Formula & Case & Functional & Remark & Result \\
\hline
a-Si₃N₄ with 4.3 NH₂/nm² and 4.3 NH/nm² & reaction [C5H7O2]* + MoO2Cl2 → Cl* + [C5H7O2]MoO2Cl at a full inhibitor layer of acetylacetone (enol) (bound by Hacac + NH2* → C5H7O2* + NH3; 3.4 per nm²), less one molecule per cell,, in-plane cell area 1.16 nm² & r²SCAN+rVV10 & one patch of a glass that a learned potential made; the slab has a lower form & net Bader charge of the reacting Si atom at the TS 3.10 e; net Bader charge of the reacting O atom at the TS -1.28 e; net Bader charge of the reacting Mo atom at the TS 2.56 e; net Bader charge of the reacting Cl atom at the TS -0.65 e \\
amorphous SiO2 with 4.1 OH per nm² & reaction [C5H9O2]* + MoO2Cl2 → Cl* + [C5H9O2]MoO2Cl at a full inhibitor layer of pivalic acid (bound by tBuCOOH + OH* → C5H9O2* + H2O; 2.8 per nm²), less one molecule per cell,, 1.45 nm² cell & r²SCAN+rVV10 & one patch of a glass that a learned potential made; the slab has a lower form & net Bader charge of the reacting Si atom at the TS 3.28 e; net Bader charge of the reacting O atom at the TS -1.23 e; net Bader charge of the reacting Mo atom at the TS 2.62 e; net Bader charge of the reacting Cl atom at the TS -0.71 e \\
4H-SiC(000-1) that is otherwise covered with H & reaction SiHCl3(g) → SiHCl2* + Cl* (dissociative adsorption) at two neighbouring top atoms (bare C and bare C), in-plane supercell area 0.98 nm² & r²SCAN+rVV10 & its electronic state is in doubt & net Bader charge of the reacting Si atom at the saddle point 2.83 e; net Bader charge of the reacting Cl atom at the saddle point -0.71 e \\